formula; case; theory; remark; result
gaseous BeH2; name: beryllium dihydride; binary-encounter-Bethe (BEB) theory on G0W0 levels//ωB97X-D3(BJ); not checked against measurements; "total ionization cross section at an incident electron energy of 15 eV 0.534 Å²; total ionization cross section at an incident electron energy of 20 eV 1.45 Å²; total ionization cross section at an incident electron energy of 30 eV 2.45 Å²; total ionization cross section at an incident electron energy of 50 eV 2.98 Å²; total ionization cross section at an incident electron energy of 70 eV 2.94 Å²; total ionization cross section at an incident electron energy of 100 eV 2.70 Å²"
gaseous BH(OH)2; name: dihydroxyborane; binary-encounter-Bethe (BEB) theory on Hartree-Fock orbitals with an ωB97M-V threshold; not checked against measurements; "total ionization cross section at an incident electron energy of 15 eV 0.221 Å²; total ionization cross section at an incident electron energy of 20 eV 1.11 Å²"
gaseous MoO2Cl2; name: dichlorodioxomolybdenum; binary-encounter-Bethe (BEB) theory on G0W0 levels//ωB97X-D3(BJ); not checked against measurements; "total ionization cross section at an incident electron energy of 15 eV 1.03 Å²; total ionization cross section at an incident electron energy of 20 eV 4.07 Å²; total ionization cross section at an incident electron energy of 30 eV 8.30 Å²; total ionization cross section at an incident electron energy of 50 eV 12.1 Å²; total ionization cross section at an incident electron energy of 70 eV 13.1 Å²; total ionization cross section at an incident electron energy of 100 eV 13.1 Å²"
gaseous Si(OH)4; name: tetrahydroxysilane; binary-encounter-Bethe (BEB) theory on G0W0 levels//ωB97X-D3(BJ); not checked against measurements; "total ionization cross section at an incident electron energy of 15 eV 0.618 Å²; total ionization cross section at an incident electron energy of 20 eV 2.50 Å²; total ionization cross section at an incident electron energy of 30 eV 5.74 Å²; total ionization cross section at an incident electron energy of 50 eV 8.96 Å²; total ionization cross section at an incident electron energy of 70 eV 10.1 Å²; total ionization cross section at an incident electron energy of 100 eV 10.3 Å²"
gaseous BOF; name: fluorooxoboron; binary-encounter-Bethe (BEB) theory on G0W0 levels//ωB97X-D3(BJ); not checked against measurements; "total ionization cross section at an incident electron energy of 15 eV 0.126 Å²; total ionization cross section at an incident electron energy of 20 eV 0.731 Å²; total ionization cross section at an incident electron energy of 30 eV 1.99 Å²; total ionization cross section at an incident electron energy of 50 eV 3.35 Å²; total ionization cross section at an incident electron energy of 70 eV 3.88 Å²; total ionization cross section at an incident electron energy of 100 eV 4.08 Å²"